Calculations on an isolated sheet of tin dioxide [P-3m1] (3-layer slab) with HSE06@PBE yield an ionization energy of 9.58 eV. As measured, SnO2 (P42/mnm) has an ionisation energy of 7.9 eV.
With HSE06, we obtain for the (110) face of orthorhombic tridymite (silica) [C2221] (4.4 Å slab) an ionization energy of 9.67 eV. In the lab, SiO2 (amorphous) shows an ionisation energy of 9.4 eV.
Calculations on an isolated sheet of scacchite (manganese(II) chloride) [R-3m] (3-layer slab) with HSEsol (remark: not the ground state) yield an ionization energy of 7.77 eV.
Calculations on the (010) surface of Na3Ag2F5 [Immm] (9.7 Å film) with HSE06@PBE yield an ionization energy of 6.60 eV.
With LDA, we obtain for a sheet of HfPtS4 [P2/m] (3 layers) an ionization energy of 6.20 eV.
With PW91, we obtain for a thin film exposing the (11-20) face of ordered Sc0.5Al0.5N (≈9-Å-thick layer, film plane {110} in the underlying cubic frame) an ionization energy of 3.67 eV.
With AM05, we obtain for the (001) surface of HfZr3O8 [Immm] (10.4 Å film) an ionization energy of 6.79 eV.
Calculations on CsCl-type cesium bromide(110) [Pm-3m] (15.0 Å slab) with SCAN yield an ionization energy of 5.47 eV. Experiment gives CsBr (Pm-3m) an ionisation energy of 7.29 eV (photoelectric threshold).
With HSE06@PBE, we obtain for a sheet of InTe [P63/mmc] (3 layers) an ionization energy of 5.12 eV.
With LDA, we obtain for an isolated sheet of AuTlI4 [P21/c] (2-layer slab) an ionization energy of 6.01 eV.
With AM05, we obtain for the (001) surface of YNbO4 [P2/c] (10.5 Å film) an ionization energy of 6.93 eV.
With PBE, we obtain for an isolated sheet of zirconium nitride chloride an ionization energy of 6.45 eV.
Calculations on GaAlO3(10-11) [R-3] (8.1 Å slab) with PBE+D3(BJ) yield an ionization energy of 7.20 eV.
Calculations on a thin film exposing the (11-20) face of LiSn2As2 (ca. 8 Å thick, outermost tin exchanged for zinc) with PBE yield an ionization energy of 4.54 eV.
With PBEsol, we obtain for the (010) surface of SnS [Pnma] (4.0 Å film) an ionization energy of 5.17 eV. In experiments on SnS (Pnma), the ionisation energy is 4.71 eV (single crystal, 300 K, XPS).
Calculations on MgBeO2(11-20) [P3m1] (4.5 Å slab) with PBE yield an ionization energy of 5.44 eV.
With PBE+D4, we obtain for the (010) surface of Si2N2O [Cmc21] (5.5 Å film) an ionization energy of 6.39 eV.
Calculations on rutile germanium dioxide(100) (8.9 Å slab) with PBE yield an ionization energy of 8.38 eV.
Calculations on an isolated sheet of Sc3Sb2AsSe3Te6 with PW91 (remark: doubtful) yield an ionization energy of 5.83 eV.
Calculations on Zr substituting for Hf in a sheet of SnGeHf2O6 (1 in 6) with PBE0@PBE (remark: doubtful) yield an ionization energy of 6.98 eV.
With HSE06, we obtain for the (11-20) surface of BeCdHgSe3 [P3m1] (8.1 Å film) an ionization energy of 6.23 eV.
With LDA, we obtain for a (110) film of GaN (about 8 Å thick, with B for the outermost Ga) an ionization energy of 6.24 eV.
With HSEsol, we obtain for the (100) surface of Al5P3As2 [Imm2] (7.9 Å film) an ionization energy of 6.13 eV.
Calculations on corundum-type indium oxide(0001) [R-3c] (9.8 Å slab) with PBE+D3(BJ) yield an ionization energy of 6.49 eV. In experiments on In2O3 (Ia-3), the ionisation energy is 8.15 eV.